First-principles data

crystal & symmetry & case & functional & remark & result \\
\hline
amorphous InZnO_x (In/Zn = 2/1) & - & In atom (bonded to 5 O at 2.05 to 2.20 Å), pristine, quenched model 1 & LAK on r²SCAN geometries & such values missed their lab check, which had only other elements; a learned potential made the glass & ¹¹⁵In C_Q -211 MHz \\
substoichiometric antipolar Pbca Hf0.75Zr0.25O2 missing 3.12% of its oxygen atoms, with the vacancies uncompensated & - & zero pressure, one Hf24Zr8O62 SQS & DFT (PBEsol) & not checked against measurements & E − E_Pca2_1 -17.7 meV per formula unit \\
bare W(110) surface & - & HfCl4 adsorbed on a full inhibitor layer of bis(dimethylamino)dimethylsilane (bound by SiMe2(NMe2)2 → SiC4H12N* + C2H6N*; 1.3 per nm²), 1.48 nm² periodic slab, gas held at 10 Pa & transition-state theory on rev-vdW-DF2//r²SCAN+rVV10 & not checked against measurements; it binds more strongly between the inhibitors; rates may be too high at low temperature; with estimated vibrations & log10(equilibrium coverage) of the molecularly adsorbed species at 250 °C, as a fraction of sites and with reactions neglected -10.0 \\
isolated Te⁰–Re⁰ atom pair & - & pair potential normalized to the Coulomb repulsion of the bare nuclei, lowest electronic state obtained & scalar-relativistic r²SCAN & not checked against measurements & screening function Φ(R = 0.9 Å) 0.00772; screening function Φ(R = 1 Å) 0.00547 \\
In-Ga-Zn oxide (amorphous, 2:1:1 metal atomic ratio) & - & O atom (bonded to 3 In; 3.00 Å from the defect) at an O vacancy (charge +2; the missing O was bonded to 2 In, 1 Ga and 1 Zn; nearest metals In at 2.1 Å, Zn at 2.4 Å, Ga at 2.4 Å, In at 2.7 Å and In at 3.5 Å) & HSE06 on r²SCAN geometries & such values missed their lab check; a learned potential made the glass; the structure isn't a minimum in HSE06 & C_Q (e²qQ/h) of ¹⁷O 5.02 MHz \\
HfF4 (100) surface & - & reaction Hf(C2H5)4* → Hf vacancy + Hf(C2H5)4(g) at a top Hf atom (originally bonded to 6 F), 1.52 nm² supercell & RPBE//r²SCAN+rVV10 & not checked against measurements & energy change on desorption of the etch product -1.42 eV \\
MoSi2 & I4/mmm, tetragonal & nickel replacing silicon & RPBE + defect scattering theory & not checked against measurements; only the initial slope, as a whole at.% may add far less; may not be converged with the cell's size; it's magnetic in only some functionals & isotropic average of the dilute-limit defect resistivity per at.% 206 μΩ cm per at.% \\
the reaction C2H5* → CH3CH* + H* on Ir(211) & - & - & optB88-vdW//rev-vdW-DF2 & not checked against measurements & reaction energy for separately adsorbed reactants and products -0.50 eV \\